formula & space group & case & functional & remark & surface formation energy [J m⁻²] \\
\hline
B2 RuSi(211) slab & - & - & DFT (r2SCAN) & - & 2.02 \\
NaCl-type ScO(100) slab & - & - & DFT (r2SCAN) & - & 1.08 \\
hexagonal Mo3S6I2(11-23) slab & P-62m & - & r2SCAN+D4 & may be polar & 0.72 \\
hexagonal RbAu5(11-21) slab & P6/mmm & - & DFT (r2SCAN) & - & 0.68 \\
spinel Y2CdSe4(100) slab & - & terminated at a different atomic plane & r2SCAN+rVV10 & may be polar & 0.76 \\
CsCl-type ThBi(221) slab & - & - & DFT (r2SCAN) & - & 0.84 \\
Ca2CuNiN2 & Pmmm & (001) surface, no spin & DFT (r2SCAN) & - & 1.40 \\
tetragonal CaAu2Si2(100) slab & I4/mmm & - & DFT (r2SCAN) & - & 0.98 \\